DFT results

Task: estimate the HSE06 hybrid DFT result for a neutral S vacancy (next to 4 Mg) in MgCdS2 (R3m) (32-atom cell).
Answer: calculated widest gap near the Fermi level 1.594 eV and calculated gap between filled and empty levels 1.594 eV

Task: estimate the r²SCAN+SOC result for Zn2CdSTe2 (Imm2, no. 44).
Answer: electron effective mass 0.12 electron masses

Task: estimate the SCAN result for MnP-type vanadium monosulfide.
Answer: reflectance at 589 nm 51.78 %, refractive index at 589 nm 3.201, extinction coefficient at 589 nm 2.985, refractive index at 193 nm 2.300 and extinction coefficient at 193 nm 1.774

Q: What does DFT-LDA give for the (100) Ag2Sr2Ge surface (C2/c, no. 15) (9.8 Å film)?
A: The calculated band gap is 0.00 eV.

Q: What does TM give for Ir_V in kagome-staircase nickel orthovanadate (1 in 4) (remark: doubtful: it includes the strain energy of another functional's geometry)?
A: The substitution energy is 7.87 eV.

Q: What does HSE06 hybrid DFT give for the (11-20) ordered Mg0.5Cd0.5S0.75Te0.25 surface (P3m1, no. 156) (6.3 Å film)?
A: The mean distance to the nearest neighbour is 2.477 Å, the distance between the film's outermost nuclei is 5.170 Å and the shortest distance between two atoms is 2.355 Å.

Q: What does M06-SX give for ordered MgTe0.25Se0.75 (Pm-3m, no. 221) (remark: doubtful: it includes the strain energy of another functional's geometry)?
A: The energy of mixing from MgSe and MgTe in the Fm-3m structure is 48.46 meV/atom.

Task: estimate the HISS result for a (100) film of Ag2Sn (about 7 Å thick, with Bi for the outermost Sn) (remark: doubtful).
Answer: density of states within about 0.2 eV of the Fermi level 0.170 states/eV per atom

Task: estimate the HSE06 hybrid DFT result for neutral V_Br (site 2 of 2) in PdTl2ClBr3 (Amm2, no. 38) (28-atom cell) (remark: doubtful).
Answer: calculated widest gap near the Fermi level 1.637 eV

Q: What does HISS give for the (001) SnTiS4 surface (P2_1/c, no. 14) (12.2 Å film)?
A: The ionization energy is 6.19 eV.

Q: What does HSE06 hybrid DFT give for the (100) ordered Hg0.5Zn0.5Se0.5Te0.5 surface (Pmn2_1, no. 31) (8.5 Å film)?
A: The calculated band gap is 1.89 eV.

Task: estimate the r2SCAN meta-GGA result for the (010) Rh6VTi5 surface (Immm, no. 71) (10.3 Å film).
Answer: work function 4.07 eV

Q: What does HSE06 hybrid DFT give for a (010) film of Nb3Pd (about 9 Å thick ({110} on the underlying cubic axes), with Zr for the outermost Nb)?
A: The density of states within about 0.2 eV of the Fermi level is 0.942 states/eV per atom.

Q: What does MACE-MPA-0 (machine-learned potential) give for the (010) surface plane of HfGeO4 (hafnium germanate) (P2_12_12, no. 18) (10.0 Å film)?
A: The surface energy is 1.13 J/m².

Task: estimate the r2SCAN meta-GGA result for Se_P in B4N3P (Amm2, no. 38) (1 in 8).
Answer: substitution energy 3.66 eV

Q: What does DFT (PBEsol) give for Cu4Cd2Si2Te5S3 (P1)?
A: The calculated band gap is 0.26 eV.

Task: estimate the r²SCAN+rVV10 result for Ni_Cu in CuSiO3 (copper metasilicate) (P2_1/m, no. 11) (1 in 6) (remark: not the ground state; doubtful: the run may have ended in a false, metastable or unconverged electronic or spin state).
Answer: net spin moment of the cell 5 μB and largest spin moment on one atom 0.696 μB

Q: What does DFT-LDA give for the (10-10) surface of MgPd3Cu2 (P-3m1) (11.1 Å film)?
A: The density of states within about 0.2 eV of the Fermi level is 0.265 states/eV per atom.

Task: estimate the DFT (PBEsol) result for Ge substituting for P in Ag2CuPSe4 (I-4) (1 in 5).
Answer: substitution energy -0.55 eV

Task: estimate the HSEsol result for the (10-10) surface of Cu11Al (P-62m) (3.8 Å film).
Answer: work function 4.43 eV

Q: What does r²SCAN+SOC give for Zn_Ga (site 1 of 4) in Ga4N2PAs (Pm, no. 6) (1 in 16)?
A: The density of states within about 0.4 eV of the Fermi level is 0.118 states/eV per atom.

Q: What does r²SCAN+D3(BJ) give for neutral Ag_Zn in ZnAg2La (R-3m, no. 166) (32-atom cell)?
A: The density of states within about 0.4 eV of the Fermi level is 0.626 states/eV per atom.

Q: What does DFT (PBEsol) give for Sn substituting for Nb in TiTa4NbC6 (Pmm2) (1 in 4)?
A: The density of states within about 0.4 eV of the Fermi level is 0.312 states/eV per atom.

Q: What does r2SCAN meta-GGA give for the (110) AlPdCoSc surface (F-43m, no. 216) (4.3 Å film)?
A: The density of states within about 0.2 eV of the Fermi level is 0.569 states/eV per atom, the spin polarisation near the Fermi level is -26.32 % and the largest spin moment on one atom is 1.053 μB.